Simulation summary

gaseous MoCp(allyl)(CO) (name: (allyl)(carbonyl)(cyclopentadienyl)molybdenum) was studied in binary-encounter-Bethe (BEB) theory on G0W0 levels//ωB97X-D3(BJ) (remark: not checked against measurements; a ground state's spin is unsure), where its total electron-impact ionization cross section at 8 eV equals 0.456 Å², its total electron-impact ionization cross section at 10 eV equals 1.76 Å², its total electron-impact ionization cross section at 12 eV equals 3.71 Å², its total electron-impact ionization cross section at 15 eV equals 7.07 Å², its total electron-impact ionization cross section at 20 eV equals 13.5 Å² and its total electron-impact ionization cross section at 30 eV equals 22.5 Å².
gaseous ZrCp2 (name: bis(cyclopentadienyl)zirconium) was studied in binary-encounter-Bethe (BEB) theory on G0W0 levels//ωB97X-D3(BJ) (remark: not checked against measurements), where its total electron-impact ionization cross section at 8 eV equals 1.65 Å², its total electron-impact ionization cross section at 10 eV equals 3.49 Å², its total electron-impact ionization cross section at 12 eV equals 5.67 Å², its total electron-impact ionization cross section at 15 eV equals 9.54 Å², its total electron-impact ionization cross section at 20 eV equals 16.0 Å² and its total electron-impact ionization cross section at 30 eV equals 24.7 Å².
gaseous Al(tBu) (name: (tert-butyl)aluminium) was studied in binary-encounter-Bethe (BEB) theory on G0W0 levels//ωB97X-D3(BJ) (remark: not checked against measurements), where its total electron-impact ionization cross section at 8 eV equals 0.201 Å², its total electron-impact ionization cross section at 10 eV equals 0.927 Å², its total electron-impact ionization cross section at 12 eV equals 1.76 Å², its total electron-impact ionization cross section at 15 eV equals 3.73 Å², its total electron-impact ionization cross section at 20 eV equals 7.51 Å² and its total electron-impact ionization cross section at 30 eV equals 12.4 Å².
Within binary-encounter-Bethe (BEB) theory on G0W0 levels//ωB97X-D3(BJ), gaseous B(NH2)2 (name: diamidoboron) (remark: not checked against measurements) is found to have a total electron-impact ionization cross section at 8 eV of 0.0166 Å², a total electron-impact ionization cross section at 10 eV of 0.306 Å², a total electron-impact ionization cross section at 12 eV of 0.795 Å², a total electron-impact ionization cross section at 15 eV of 1.66 Å², a total electron-impact ionization cross section at 20 eV of 3.16 Å² and a total electron-impact ionization cross section at 30 eV of 5.45 Å².
gaseous Ni(CO)(PH3) (name: carbonyl(phosphine)nickel) was studied in binary-encounter-Bethe (BEB) theory on G0W0 levels//ωB97X-D3(BJ) (remark: not checked against measurements), where its total electron-impact ionization cross section at 8 eV equals 0.382 Å², its total electron-impact ionization cross section at 10 eV equals 1.11 Å², its total electron-impact ionization cross section at 12 eV equals 1.78 Å², its total electron-impact ionization cross section at 15 eV equals 2.94 Å², its total electron-impact ionization cross section at 20 eV equals 5.55 Å² and its total electron-impact ionization cross section at 30 eV equals 9.28 Å².
Within binary-encounter-Bethe (BEB) theory on G0W0 levels//ωB97X-D3(BJ), gaseous Pt(CO)3(PMe3) (name: tricarbonyl(trimethylphosphine)platinum) (remark: not checked against measurements) is found to have a total electron-impact ionization cross section at 8 eV of 0.0811 Å², a total electron-impact ionization cross section at 10 eV of 0.990 Å², a total electron-impact ionization cross section at 12 eV of 2.22 Å², a total electron-impact ionization cross section at 15 eV of 4.62 Å², a total electron-impact ionization cross section at 20 eV of 10.7 Å² and a total electron-impact ionization cross section at 30 eV of 19.9 Å².